Task: estimate the GGA-PBEsol result for TaNb3O10 [Pm].
Answer: alloy formation enthalpy from the Pmmn parent compounds Ta₂O₅ and Nb₂O₅ 1.025 meV atom⁻¹